Calculated properties

Crystal; Space group; System; Theory; Remark; Result
decomposition of Si3H8* to SiH3SiH2SiH2* + H* over silicon-terminated tetragonal WSi2(112) with preadsorbed chlorine (8.0 atoms/nm²); -; slab area 1.24 × 10⁻¹⁴ cm² per cell; RPBE//rev-vdW-DF2; "the layer has a lower arrangement that the search missed; the surface itself rearranges; counts from the reactant's rearranged layer; the top may be too high, as its layer is in a higher form than the reactant's; may include a further rebuilding of the surface; any barrier to entering the layer is left out"; Ea,app (from the gas-phase reactant) 1.86 eV
GaN(0001) surface with OH on three out of every four top Ga atoms and H2O on the fourth; -; "reaction O-H* + Si2Cl6 → O-Si(SiCl3)Cl2* + HCl (first ligand exchange; SiCl3 = trichlorosilyl), slab model with a 1.05 nm² lateral cell"; HSE06-D3(BJ)//r2SCAN+rVV10; "not checked against measurements; a more strongly bound state lies off this path; other bonds change too; the polar slab has an unscreened field"; adsorption energy before reaction, E(adsorbed) − E(separated) -0.82 eV
amorphous indium gallium zinc oxide with an atomic ratio of In:Ga:Zn = 2:3:1; -; "In atom (bonded to 6 O; 3.90 Å from the defect) at an O vacancy holding one H (charge -1; as H on metal; the missing O was bonded to 2 In, 1 Ga and 1 Zn; nearest metals In at 1.7 Å, Zn at 2.2 Å, Ga at 2.3 Å, In at 3.1 Å and Ga at 3.4 Å)"; r2SCAN meta-GGA; "such values missed their lab check, which had only other elements; a learned potential made the glass; it may ionize in a larger cell; metals trap two of the electrons, and in HSE06 such forms are almost never as stable as charge +1; the sign means little, as η is near 1"; "¹¹⁵In quadrupolar coupling constant C_Q 95 MHz; quadrupolar asymmetry parameter ηQ 0.93"
Al(C2H5)Cl* on Al/Cu-terminated θ-CuAl2(101); -; -; RPBE//rev-vdW-DF2; the same calculation in rev-vdW-DF2 missed its lab check; formation energy referenced to solid Al and gas-phase CH4, HCl and H2 0.17 eV
alpha-quartz SiO2; P3221, trigonal; Sn_Si-Sn_Si complex, charge -1, spin 1/2, about C1 symmetry, nucleus: O with 1 Si at 1.59 Å and 1 Sn at 1.95 Å, 3.57 Å from the atom with the most spin; r2SCAN on HSE06 geometries; a lower, rearranged state exists; "¹⁷O CQ -4.93 MHz; atomic spin population (Voronoi partitioning) 0.061 electrons"
the reaction Rh(CH2CHCHCH2)(Cp)* → Rh(Cp)* + CH2CHCHCH2* on Rh(111) precovered with 1.9 (Cp) per nm²; -; 1.57 nm² cell; optB88-vdW//rev-vdW-DF2; "the same calculation in rev-vdW-DF2 missed its lab check on clean surfaces' barriers; the barrier may be too high, as the path starts above the reactants' lowest state; DFT didn't follow the whole path; the clean surface's value is doubtful; it binds differently on the clean surface"; change in transition-state energy from the clean surface, with both energies relative to the gas 1.92 eV
one Au adatom on the Ni(111) surface biaxially compressed by 1.5%; -; -; r2SCAN+rVV10; not checked against measurements; lowest-barrier direction's hop activation energy 0.087 eV
melt-quenched amorphous InGaZnO4 (quench rate 3 K/ps); -; "In atom (bonded to 6 O; 2.72 Å from the defect) at interstitial H (charge -1; as a hydroxyl; nearest metals Zn at 2.5 Å, In at 2.6 Å, In at 2.7 Å, In at 2.7 Å and In at 2.7 Å)"; LAK on r2SCAN geometries; "such values missed their lab check, which had only other elements; a learned potential made the glass; metals trap two of the electrons, and in HSE06 such forms are almost never as stable as charge +1; includes a lasting rearrangement of the glass"; ¹¹⁵In quadrupolar coupling constant C_Q -136 MHz
baddeleyite-type HfO2; -; Sc_Hf-Cu_i complex, spin state with total moment 1 μB for defect charge -1 and 0 μB for defect charge -2; DD-r2SCAN; "one charge is never the lowest (negative U); the host also self-traps holes; such values missed their lab check"; "vertical transition energy for radiative hole capture, initial charge state -2 4.41 eV; vertical absorption energy for exciting a valence band electron to the defect at charge -1 6.40 eV"
amorphous In-Ga mixed oxide with a molar In-to-Ga ratio of 1:2; -; "O atom (neighbours Ga at 1.86 Å (which has 4 O), Ga at 1.87 Å (5 O), Ga at 1.91 Å (4 O); 3.06 Å from the defect) at an O vacancy (charge +2; the missing O was bonded to 2 Ga; nearest metals Ga at 1.9 Å, Ga at 2.7 Å, Ga at 2.8 Å, In at 2.8 Å and Ga at 3.1 Å)"; r2SCAN ΔSCF; "not checked against measurements; a learned potential made the glass; without the cell's charged background, about 0.2 eV higher per unit of positive charge"; core-electron binding energy shift ΔCEBE of O 1s from the O mean in the defect-free film 0.53 eV
Ru; P63/mmc; Si-C pair (Si on Ru's site and interstitial C), 96-site supercell, 2.05 Å apart, sharing no host neighbours, C beside 5 Ru; r2SCAN meta-GGA; "not checked against measurements; the interaction reaches far, so further shells and periodic images may matter"; Eb (positive if bound) -0.187 eV
reaction WH2Cp2(g) + 10 H2O2(g) → W(s) + 10 CO2(g) + 16 H2(g); -; -; ωB97M(2) with measured sublimation enthalpies; the same calculation in ωB97M-V missed its lab check; ΔHr at 298 K -29.12 eV
hexagonal La2O3; P-3m1, trigonal; N_O defect, spin state with total moment 1 μB for defect charge +2 and 0 μB for defect charge +1; HISS; "one charge is never the lowest (negative U); such values missed their lab check"; "relaxation energy in charge state +2, from the equilibrium geometry of charge state +1 1.36 eV; electron–phonon coupling strength (Huang–Rhys factor) in charge state +2, from the geometry of charge state +1 44; effective vibrational quantum ħΩ at charge +2 along the generalized coordinate Q between charge states +2 and +1 27 meV; relaxation energy in charge state +1, from the equilibrium geometry of charge state +2 1.30 eV; electron–phonon coupling strength (Huang–Rhys factor) in charge state +1, from the geometry of charge state +2 45; effective vibrational quantum ħΩ at charge +1 along the generalized coordinate Q between charge states +2 and +1 25 meV"
solid Zn(hfac)2; -; molecular crystal, space group C2/c, 4 formula units per primitive cell, an ordered model of a disordered crystal; r2SCAN-D4//rev-vdW-DF2; "the same calculation in rev-vdW-DF2 missed its lab check on differences between like compounds; melting and decomposition are ignored; this method overstates metal-organics' vapor pressures, on average over tenfold"; "base-10 logarithm of the vapor pressure in Pa at 25 °C -0.9; base-10 logarithm of the vapor pressure in Pa at 75 °C 1.8"
amorphous Ga-Zn mixed oxide with a molar Ga-to-Zn ratio of 1:1; -; O atom (bonded to 2 Ga and 1 Zn at 1.81 to 1.97 Å), melt-quench model no. 4, without defects; r2SCAN meta-GGA; "such values missed their lab check; a learned potential made the glass"; "C_Q(¹⁷O) 4.96 MHz; quadrupolar asymmetry parameter ηQ 0.74"
CH3O on Ir(111) at an initial Cp coverage of 1.9 nm⁻²; -; slab area 1.61 × 10⁻¹⁴ cm² per cell; rev-vdW-DF2; the layer has a lower arrangement that the search missed; "minimum bond length from adsorbed-species oxygen to surface iridium 2.02 Å; C-H bond length of the adsorbed species 1.11 Å; C-O bond length of the adsorbed species 1.40 Å"